LiRuSn4 in I4/mcm, r2SCAN structure | hybrid DFT (HSE06) | product ρλ of resistivity and mean free path (constant mean free path, along a) 28.6 ×10⁻¹⁶ Ω m² | product ρλ of resistivity and mean free path (constant mean free path, along c) 13.4 ×10⁻¹⁶ Ω m² | product ρλ of resistivity and mean free path (constant mean free path, from the conductivity's mean over directions) 20.8 ×10⁻¹⁶ Ω m²
wurtzite gallium(III) nitride, H at an interstitial site neighboring Al on the Ga site (H_i–Al_Ga), charge -1, Cs symmetry, local vibrational mode: the 3rd highest of 6 | HSE06 at r2SCAN's lattice | harmonic wavenumber 1280 cm-1